Computed values

K_La (3-fold site) in La7Pt2Te2 (Imm2, #44) (1 in every 21 substituted) was studied in MACE-MPA-0 (machine-learned potential), where its substitution energy E_sub equals 0.83 eV. Within r2SCAN meta-GGA, Ni_Ga in MAX-phase Ti2GaN (1 in every 8 substituted) is found to have a cell length a of 2.993 Å, a unit cell dimension c of 13.19 Å, a mean distance between the dopant and its 12 nearest neighbours of 2.858 Å and a volumetric strain based on volume per atom of -0.791 %. Cd_Cu (site 1 of 3) in PdCu5 (Cmmm, #65) (1 in every 30 substituted) was studied in DFT (PBEsol), where its density of electronic states g(E) within roughly 0.4 eV on either side of the Fermi level equals 0.308 states/eV per atom. As_Se (next to 2 Pt and 1 Sn) in SnPtSe4 (C2/m, #12) (1 in every 24 substituted) was studied in PET-OMAD-S+D3(BJ) (machine-learned potential), where its substitution energy E_sub equals 0.68 eV. Within DFT-LDA, NbRh5 (Cmmm, #65) is found to have a density of electronic states g(E) within roughly 0.2 eV on either side of the Fermi level of 0.830 states/eV per atom. Within mBEEF, Cu2Al(001) (Cmcm, #63) (thickness t = 6.4 Å) is found to have a work function φ of 4.76 eV. Bi_Sn in HfSnS2Se2 (P-3m1, #164) (1 in every 4 substituted) was studied in SevenNet-l3i5+D3(BJ) (machine-learned potential), where its substitution energy E_sub equals 0.84 eV. Within HISS, the (010) surface of CaMg2S3 (Immm) (10.8 Å film) is found to have a calculated VBM–CBM gap of 4.68 eV. InTe (R-3m) was studied in HSE06+D3, where its average electron effective mass equals 0.10 mₑ. In experiments on InTe (tetragonal, I4/mcm), the electron mass is 0.09 m_e. ScSnTe (P4/nmm) was studied in DFT (PBEsol), where its average volume per atom equals 24.2 Å^3/atom. Within r²SCAN+D3(BJ), Y2PtGa2 (C2/m) is found to have a calculated VBM–CBM gap of 0.00 eV. P_Sb in Ga4N2AsSb (P-4m2, #115) (1 in every 4 substituted) was studied in rev-vdW-DF2 (remark: doubtful: it includes the strain energy of another functional's geometry), where its substitution energy E_sub equals -0.95 eV.